Computed values

methane (space group I4̄3m) by PBEsol+D3(BJ) -> volume per atom 9.1 Å^3/atom
Sc₂RuAg₂ (space group I4/mmm) by HSE06 -> volume per atom 17.9 Å^3/atom